{"compound": "intermetallic W₂NiIr₃Co₂", "space_group": "Pm", "method": "MACE-MPA-0 (machine-learned potential)", "formation energy [eV per atom]": -0.20}
{"compound": "intermetallic CaAg₆Ga₄", "space_group": "P-6m2", "method": "r2SCAN", "formation energy [eV per atom]": -0.12}